Computed values

Formula	System	Theory	Remark	Result
non-crystalline SiO2 with 4.1 surface OH groups per square nanometer	tetrakis(dimethylamido)hafnium adsorbed on a full inhibitor layer of dichlorodimethylsilane (bound by SiMe2Cl2 + H* → SiC2H6Cl* + HCl; 2.8 per nm²), less one molecule per cell,, lateral cell area 1.45 nm², under 10 Pa of gas	transition-state theory on ωB97M-V//r²SCAN+rVV10	not checked against measurements; one patch of a glass that a learned potential made; the slab has a lower form; with estimated vibrations	log10 of the equilibrium fractional coverage of the molecular (non-dissociated) precursor state at 250 °C, ignoring its reactions -7.4
MoF6 on the hydroxylated (0001) face of alpha-phase Al2O3 bearing 15.3 bridging OH nm⁻²	molecularly adsorbed at 0.73 per nm²	RPA+rSE@PBEsol//r²SCAN+rVV10	not checked against measurements; probably bound too strongly, as single excitations are large; a bond of the surface opens	E_ads (negative for stable adsorption) -0.73 eV
gas-phase dissociation MoCp(CO)(NO)⁺ → Mo(CO)(NO) + Cp⁺	-	ωB97M-V//ωB97X-D3(BJ)	not checked against measurements; the double hybrid and the other functionals disagree; a ground state's spin is unsure	reaction energy for dissociation at 0 K 5.97 eV
clean TiN(100) surface	reaction [C2H3O2]* + Hf(NMe2)4 → NMe2* + [C2H3O2]Hf(NMe2)3* (Hf(NMe2)4 = tetrakis(dimethylamido)hafnium) at a full inhibitor layer of acetic acid (bound by AcOH → C2H3O2* + ½ H2; 5.6 per nm²), less one molecule per cell,, lateral cell area 1.78 nm², under 10 Pa of gas	transition-state theory on r²SCAN+rVV10	not checked against measurements; its electronic state is in doubt; with estimated vibrations	activation energy for reaction out of the adsorbed state from the Arrhenius equation at 250 °C 0.81 eV; log10 of the frequency factor for reaction of the adsorbed molecule in s⁻¹ at 250 °C 7.8; log10 of the first-order rate constant for reaction of the adsorbed species, in s⁻¹, at 250 °C 0.0; log10 of the forward turnover frequency in s⁻¹ at 250 °C, neglecting the reverse reaction -4.4
amorphous InGaZnO4	O atom (neighbours Ga at 1.86 Å (which has 4 O), Zn at 1.97 Å (3 O), In at 2.06 Å (5 O); 2.23 Å from the defect) at an O vacancy (charge 0; the missing O was bonded to 2 Ga and 1 Zn; nearest metals In at 2.1 Å, Zn at 2.1 Å, Ga at 2.2 Å, Ga at 2.9 Å and In at 3.2 Å)	r²SCAN	such values missed their lab check; a learned potential made the glass	¹⁷O C_Q 5.71 MHz; EFG tensor asymmetry 0.34
4H-CSi	Mg-for-Si substitution (Mg_Si), at a cubic (k) Si lattice site, total spin moment 3 μB in the +1 charge state and 2 μB in the 0 charge state	r²SCAN	-	mass-weighted lattice relaxation ΔQ between the +1 and 0 charge states 0.57 amu^½ Å; maximum ionic displacement between the +1 and 0 charge states 0.05 Å
atomic H adlayer on Co/Si-terminated CoSi2(110)	1.21 nm² of surface per periodic cell	RPBE//rev-vdW-DF2	not checked against measurements; the surface itself rearranges; at best metastable in rev-vdW-DF2	mean formation energy per adsorbate at 23.9 per nm², against H2(g) 0.12 eV
polar orthorhombic (Pca21) HfO2 with Sr on 3.12% of the cation sites and compensating vacancies on 1.56% of the O sites	(001) film at -2% biaxial strain, one quasi-random Hf31SrO63 cell, lowest unconstrained path found for polarization reversal in 32 formula units	HSE06 on r²SCAN+rVV10 geometries	-	calculated energy gap (at the transition state) 5.5 eV
gaseous SnMe3(OSiMe3)⁺	doublet, cation of: trimethyl(trimethylsiloxo)tin	ωB97X-D3(BJ)	-	zero-point vibrational energy 6.055 eV
cleavage of the Si–Si bond in the Si cluster model SiHF2-SiH3 by HF in water	3 additional explicit H₂O, etchant at 1 mol L⁻¹, associative reaction path	PBE0-D3(BJ)/SMD//B3LYP-D4	this method missed its lab check	maximum Gibbs energy rise from the reactants or any minimum to a later transition state at 25 °C 78.2 kJ/mol; base-10 logarithm of the per-bond Eyring rate in s⁻¹ at 25 °C and an etchant concentration of 1 mol L⁻¹ -0.9
dissociation of [Ru(NH2OH)2(H2O)4]³⁺ into [Ru(NH2OH)2(OH)(H2O)3]²⁺ and H⁺ in water	ligand, in any protonation state: hydroxylamine	PBE0-D3(BJ)/SMD//B3LYP-D4 with no outer waters and a literature proton hydration energy	the same calculation in ωB97M-V/SMD missed its lab check; the method's mean absolute error on like measurements is 4.1 log units	negative base-10 logarithm of the acid dissociation constant at 25 °C -5.3
vacuum-separated ZrO2 (101) slab containing 12 cation planes and constructed from the non-centrosymmetric orthorhombic structure (space group Pca2_1)	c-axis polarization, per 37 Å² cell: 1 extra F⁻ on the positive side, 1 F in place of O on the negative side	r²SCAN+rVV10	not checked against measurements; rough, as the bare film leaves this phase	reaction energy per pair of surface charges added to the bare film, consuming HF and releasing H2O (negative = favorable) -4.041 eV